Simulation summary

At the HSE level, O interstitial near the amorphous ZrO$_{2}$/amorphous Al$_{2}$O$_{3}$ interface (4.9 Å from interface 1 in a-Al$_{2}$O$_{3}$, coordinated by 2 Al and 1 O in the +2 charge state and by 4 Al in the -2 charge state) (remark: one site in one model; includes a wider rearrangement of the stack; this method missed its lab check) shows an E(0/-2) − E$_{V}$, with E$_{V}$ of amorphous ZrO$_{2}$ of 1.97 eV, a (0/-2) charge transition level below the CBM of amorphous ZrO$_{2}$ of 3.10 eV, an E(0/-2) − E$_{V}$, with E$_{V}$ of amorphous Al$_{2}$O$_{3}$ of 1.85 eV and a (0/-2) charge transition level below the CBM of amorphous Al$_{2}$O$_{3}$ of 3.59 eV. At the PBEsol on r²SCAN geometries level, rhodium diffusion by exchange with a vacancy in TaSi$_{2}$ (tantalum disilicide) (P6$_{2}$22, No. 180) (replacing tantalum, with a tantalum-site vacancy as its partner) (remark: not checked against measurements; an upper bound; a lower path may be missing; activation energies built on it missed their lab check) shows an E$_{m}$ (3D) of 5.51 eV and a highest transition-state energy among the impurity hops, referenced to the ground-state impurity–vacancy complex of 3.65 eV. At the r²SCAN+rVV10 level, the band of the O-H stretch of weakly hydrogen-bonded OH bonded to Si (the higher in wavenumber of 2 such; 2 modes per cell) at the reacting site before the step O-SiMe3* + ZrCl4 → O-ZrCl3* + SiMe3Cl (earlier: SiMe3(NMe2) binds at O-H and loses NMe2 as HNMe2) on α-cristobalite SiO2(101) with 4.9 single silanols per nm² (1.6 nm² cell) (remark: such values missed their lab check in r2SCAN+rVV10; rough for a hydrogen-bonded group) shows a 0→1 transition wavenumber (Morse oscillator estimate) of 3556 cm⁻¹. According to HSE06 at r²SCAN's lattice, the P$_{Si}$–Ti$_{Hf}$ pair in hafnon (hafnium(IV) silicate) (charge 0, C2v symmetry, local vibrational mode: the highest of 2) (remark: its lab check passed, but had no case like this; may lie within the host's longitudinal optical band) has a harmonic vibrational wavenumber of 1147 cm⁻¹. According to PBE0-D4//rev-vdW-DF2, solid Ti(C9H19O4Si2)2(OSiMe3)2 (C9H19O4Si2 has SMILES C[Si](C)(C)OC(=O)C=C([O-])O[Si](C)(C)C) (molecular crystal, space group C2/c, 2 formula units per primitive cell, hypothetical packing copied from the Zr analogue) (remark: the same calculation in rev-vdW-DF2 missed its lab check on differences between like compounds) has an electronic sublimation energy (no vibrational corrections) of 126.9 kJ mol⁻¹, a Δ$_{sub}$H at 298 K of 122.9 kJ mol⁻¹ and a D4 dispersion contribution to the static sublimation energy of 152.4 kJ mol⁻¹. According to r²SCAN-D4/SMD//B3LYP-D4, the splitting of the Si–Cl bond in Si(SiH$_{3}$)$_{3}$–Cl (a cluster mimicking Si after halogen-based etching) by molecular water under aqueous conditions (+2 explicit H2O, pure H2O, associative) (remark: this method missed its lab check) has an overall free-energy barrier ΔG‡ (25 °C, largest climb from the reactants or any earlier minimum) of 27.2 kJ mol⁻¹ and a log10 of the reaction rate per bond in 1/s from the Eyring equation for pure water at 25 °C of 8.0. According to r²SCAN, the Mg$_{In}$–Mg$_{In}$ pair in bixbyite indium sesquioxide (lowest-energy configuration for each charge state) (remark: the pair may not be bound; not checked against measurements) has a relaxation volume of the defect with charge -2, electron chemical potential at the VBM of -7.2 Å3, a defect relaxation volume in charge state -2 at E$_{F}$ = E$_{CBM}$ of -18.0 Å3, a min. slope of formation energy vs. (001) biaxial tensile strain across orientational variants of the defect, q = -2, E$_{F}$ = VBM of 74 meV/%, a maximum dE_f/dε over defect orientations for biaxial tensile strain in the (001) plane, q = -2, E$_{F}$ at the VBM of 78 meV/%, a rate of change of the formation energy with uniaxial-stress tensile strain along [110], q = -2, Fermi energy at the valence band edge, lowest value over orientations of 20 meV/% and a max. dE_f/dε over orientations (uniaxial stress ∥ [110], tensile ε > 0, q = -2, E$_{F}$ = E$_{VBM}$) of 32 meV/%. According to r²SCAN+rVV10, perovskite SrHfO$_{3}$:(La,K) with 1 La and 1 K on the Sr sublattice, 8 formula units (cell relaxed to zero stress, most favorable configuration found, in space group Pm, pseudocubic coordinate system with a ≤ b ≤ c) (remark: this method missed its lab check) has a frequency of the a-polarised soft phonon of 205 cm⁻¹, a b-axis soft-mode frequency of 217 cm⁻¹, a soft-mode frequency along the c axis of 217 cm⁻¹, a soft-mode fraction of the ionic dielectric constant along a of 0.28, a fraction of the b-axis ionic permittivity due to the soft mode of 0.09 and a c-axis soft-mode contribution normalized to the c-axis ionic dielectric constant of 0.18.